## Cu in Fm-3m, in uniaxial strain normal to (110), lateral lattice held
DFT (r2SCAN) results
remark: past the first instability in r2SCAN
true tensile stress σ at ε = 33%: 22.3 GPa
true tensile stress σ at ε = 36%: 22.4 GPa
true tensile stress σ at ε = 39%: 22.5 GPa
true tensile stress σ at ε = 42%: 22.5 GPa
true tensile stress σ at ε = 45%: 22.5 GPa
true tensile stress σ at ε = 48%: 22.4 GPa

## titanium monosilicide (TiSi) in Pnma, (201)-oriented surface, outer planes as cut: TiSi/Ti/Ti/TiSi at depths of 0.0/0.6/0.7/1.3 Å, axes: 6.5 × 3.6 × 5.0 Å
r²SCAN+rVV10//rev-vdW-DF2 results
remark: not checked against measurements
γ_surf (at mid-range chemical potentials): 3.01 J m⁻²

## yttrium aluminum garnet (Y₃Al₅O₁₂), sodium interstitial (Naᵢ), with the pure elements as reservoirs
hybrid DFT (HSE06) results
remark: a lower state may be missing; not checked against measurements
ΔHf (EF = E_VBM + Eg/2): 2.50 eV
lowest-formation-energy charge state at midgap: 1 e
E_f(q = +1, EF = E_VBM): -0.65 eV
E_f(q = 0, EF = E_VBM): 5.34 eV

## amorphous HfO₂ sandwiched between TaN(001) electrodes, O atom (bonded to 4 Hf at 2.14 to 2.81 Å and 1 Ta at 2.16 Å; 2.0 Å into the amorphous HfO2 from the electrode's outer plane) in a stack
PBEsol ΔSCF on r²SCAN geometries results
remark: atoms' shifts narrowly missed their lab check; one small model of the interface; the oxide's binding energies are probably too high
O 1s binding energy relative to the Fermi level, calibrated to one measured line: 531.18 eV